First-principles data

With r²SCAN, we obtain for an O atom (bonded to 1 Ga and 2 Zn; 3.41 Å from the defect) at interstitial H (charge +1; as a hydroxyl; nearest metals Zn at 2.5 Å, Ga at 2.7 Å, In at 2.8 Å, Zn at 2.9 Å and Zn at 3.0 Å) in low-density non-crystalline InGaZnO₄ (mass density 5.53 g/cm³) (remark: not checked against measurements; a learned potential made the glass; without the cell's charged background, about 0.2 eV higher per unit of positive charge; with the core hole its sign may differ) an initial-state chemical shift of the O 1s binding energy from its mean in the defect-free film of 0.05 eV and an O 1s BE shift (initial state only, same atom, defective minus pristine) of 0.07 eV.
With r2SCAN+rVV10, we obtain for polar orthorhombic (Pca21) Hf₀.₅Zr₀.₅O₂ ((001) film at -3% biaxial strain, one quasi-random Hf16Zr16O64 cell, single domain, axis 1 the long one and 3 along the polarization as counted from fluorite) a clamped-ion C33 of 460 GPa.
With r²SCAN, we obtain for wurtzite GaN alloyed with Sc at 25% of cation sites, with Sc filling contiguous (0001) planes in turn (stress-free, Ga36Sc12N48 cell, lowest unconstrained path found for polarization reversal in 48 formula units) (remark: not checked against measurements) a switching barrier Eb of 81.5 meV per formula unit.
With PBEsol + Boltzmann transport with a constant mean free path, we obtain for orthorhombic Ta₅B₆ in Cmmm, #65 (r2SCAN structure, axes a < c < b) (remark: the same calculation in r2SCAN missed its lab check) a normal Hall coefficient at 295 K (low field along a, negative for n-type conduction) of -4.92 ×10⁻¹⁰ m³/C, an ordinary Hall effect (OHE) coefficient in a weak b-axis magnetic field at 295 K (negative for electrons) of -2.74 ×10⁻¹⁰ m³/C, a RH (ordinary, B → 0, B ∥ c, T = 295 K, negative if electron-like) of -0.689 ×10⁻¹⁰ m³/C and an ordinary RH at 295 K (low-field limit, directional average, negative if electron-like) of -2.78 ×10⁻¹⁰ m³/C.
With PBEsol, we obtain for an isolated molybdenum adatom on the (110) surface of tantalum subjected to 1.5% tensile biaxial strain (remark: the same calculation in r2SCAN+rVV10 missed its lab check on metal adatoms) an energy of adsorption from the free atom (negative for stable adsorption) of -5.926 eV.
With DLPNO-CCSD(T)/CBS//B3LYP-D4 plus ωB97M-V/SMD solvation with no outer waters and a literature proton hydration energy, we obtain for H⁺ release on reaction of aqueous [Ge(HPO₄)(OH)₃]⁻ with H₂O to form [Ge(HPO₄)(OH)₄]²⁻ (ligand, in any protonation state: phosphate) (remark: the same calculation in ωB97M-V/SMD missed its lab check; the method's mean absolute error on like measurements is 4.4 log units) an acidity constant pK_a at 25 °C of 11.2.
Calculations on N/Ti-terminated TiN(100) with an adlayer of Cl atoms (1.07 nm² cell) with RPBE//rev-vdW-DF2 (remark: not checked against measurements) yield a ΔEf per adsorbate at 0.9 nm^-2 vs. Cl₂(g), mean of -2.32 eV, a ΔEf per adsorbate at 3.7 nm^-2 vs. Cl₂(g), mean of -2.09 eV, a ΔEf per adsorbate at 5.6 nm^-2 vs. Cl₂(g), mean of -1.94 eV, a ΔEf per adsorbate at 7.5 nm^-2 vs. Cl₂(g), mean of -1.74 eV, a ΔEf per adsorbate at 9.3 nm^-2 vs. Cl₂(g), mean of -1.50 eV and a ΔEf per adsorbate at 11.2 nm^-2 vs. Cl₂(g), mean of -1.27 eV.
With scalar-relativistic r2SCAN, we obtain for the isolated neutral P–Te diatomic system (lowest electronic state found, spin-unrestricted) a ⟨S²⟩ at 0.6 Å of 0.77, a ⟨S²⟩ at 0.7 Å of 0.76, a ⟨S²⟩ at 0.8 Å of 0.77, a ⟨S²⟩ at 0.9 Å of 0.77, a ⟨S²⟩ at 1 Å of 0.76 and a ⟨S²⟩ at 1.1 Å of 0.76.
With harmonic free energies on optB88-vdW//rev-vdW-DF2, we obtain for Si/Ti-terminated Ti₅Si₃(0001) with an adlayer of I atoms (1.44 nm² cell) (remark: not checked against measurements; rough, and ignores reactions) an equilibrium coverage at 200 °C and 10 Pa I2 of 6.3 per nm², an equilibrium coverage at 300 °C and 10 Pa I2 of 6.3 per nm² and an equilibrium coverage at 400 °C and 10 Pa I2 of 6.3 per nm².
With PBEsol, we obtain for F-doped Ir Σ5 (310)[001] symmetric tilt grain boundary (fcc) (one solute atom per 0.94 nm²) (remark: only its sign in r2SCAN was checked against measurements; a lower, rearranged form isn't counted) a free-surface minus interface segregation energy per solute atom (Rice-Wang, negative = embrittling), with the most stable site on either fracture surface of -3.65 eV.
With r2SCAN+rVV10 on rev-vdW-DF2 geometries, we obtain for an ordered monolayer of the thiol C7H8S (R-SH → RS* + H*, R = benzyl, H* on a surface anion) on clean Cu₂O(111) (3.23 molecules per nm², 1 per cell) (remark: not checked against measurements; a non-stoichiometric surface may be more stable; includes a rearrangement of the surface) a ΔE_rxn per molecule (vs uncoated surface + gas, negative if favourable) of -2.32 eV.
Calculations on cubic PdSc₂ in Fd3̄m, #227 with r²SCAN yield a unit-cell edge length a of 12.449 Å. Measurements on it find a = 12.442 Å (E9_3).